| compound | system | theory | remark | result |
|---|---|---|---|---|
| elementary step MoF$_6$* → MoF$_5$* + F* on NH-covered Mo(110) with 10.7 preadsorbed NH per nm² | supercell area of 1.12 nm² | rev-vdW-DF2 | this method missed its lab check on clean surfaces' barriers; DFT didn't follow the whole path | intrinsic activation energy of the surface step, from the adsorbed reactant 0.73 eV |
| gaseous ClO2F | name: fluorodioxochlorine | ωB97X-D3(BJ) | - | harmonic wavenumber of normal mode 1 of 6 in order of increasing frequency 384 cm-1; harmonic wavenumber of normal mode 2 of 6 in order of increasing frequency 436 cm-1; harmonic wavenumber of normal mode 3 of 6 in order of increasing frequency 586 cm-1; harmonic wavenumber of normal mode 4 of 6 in order of increasing frequency 673 cm-1; harmonic wavenumber of normal mode 5 of 6 in order of increasing frequency 1190 cm-1; harmonic wavenumber of normal mode 6 of 6 in order of increasing frequency 1343 cm-1 |
| Be-substituted rocksalt MgO (1 Be_Mg per 16-f.u. cell) | Cm phase under -2% (111) epitaxial strain | r2SCAN+rVV10 | not checked against measurements | O character of the VBM 0.98; normalized projection of the CBM onto O atoms 0.50; normalized projection of the CBM onto Mg atoms 0.42; normalized projection of the CBM onto Be atoms 0.08 |
| loss of a C atom from CCHCHCHCC* to the Ir(211) surface, leaving CCHCHCHC* + C* | - | harmonic transition-state theory on optB88-vdW//rev-vdW-DF2 | the same calculation in rev-vdW-DF2 missed its lab check on barriers | base-10 logarithm of the forward reaction rate constant in s⁻¹ at 200 °C 6.4; base-10 logarithm of the forward reaction rate constant in s⁻¹ at 300 °C 7.7; base-10 logarithm of the forward reaction rate constant in s⁻¹ at 400 °C 8.7; lg(k$_{rev}$/s⁻¹) at 300 °C, site-normalised, unit coverages 5.4 |
| bismuth interstitial in amorphous Al$_2$O$_3$ | Fermi level at the middle of the band gap | PBEsol on r2SCAN geometries | not checked against measurements; a learned potential made the glass | energetically favored charge state 1 e |
| rock salt Al0.83Sc0.17N with Lu on 12.5% of the cation sites | stress-free, one quasi-random Al34Sc8Lu6N48 cell | DFT-LDA | the same calculation in r2SCAN+rVV10 missed its lab check | total energy relative to the wurtzite structure 96.6 meV per formula unit |
| gaseous tetramethylethylenediamine (tmeda) | C atom (bonded to 3 H and N; one of 4 alike), molecule in vacuo | HSE06 ΔSCF on r2SCAN+rVV10 geometries | - | C 1s core ionization energy (vacuum-level reference, calibrated using one measured peak) 291.17 eV; C 1s BE shift from C with 4 bonded H neighbors in CH$_4$ vapor 0.33 eV |
| 1T-HfS$_2$ | gallium substitutional on hafnium (Ga$_{Hf}$) | DD-RSH-CAM | - | d$_{NN}$(Ga–S) at q = +1 2.27 angstrom; displacement of Ga from the lattice site in charge state +1 0.88 angstrom; d$_{NN}$(Ga–S) at q = -1 2.48 angstrom; displacement of Ga from the lattice site in charge state -1 0.01 angstrom |